- clean (100) surface of TiN, surface N atom (bonded to 5 Ti, and to C of the adsorbate; 0.4 Å above the adsorbate-free surface's top heavy atom) beside intact adsorbed tBuCOOH, θ = 0.86 nm⁻²: r²SCAN+rVV10 (remark: at best metastable, as a reacted form is lower) minimum bond distance r_min(N–Ti) 2.19 Å, largest bonded N–Ti distance 2.63 Å, N–C bond length to the adsorbate 1.48 Å